{"compound": "Ti2Te3", "space_group": "P21/m", "method": "r²SCAN+rVV10", "magnetic moment [μB/atom]": 0.40}